DFT results

## substitutional Cu at the In site with added H near the interface between amorphous Al₂O₃ and bixbyite In₂O₃(001), 3.7 Å into the bixbyite In2O3 from interface 1
TASK results
remark: one site in one model; shallow levels aren't counted
most stable charge state for E_F at the bixbyite In₂O₃ VBM: 1 e
stable defect charge at E_F − E_VBM = E_g in bixbyite In₂O₃: 0.00 e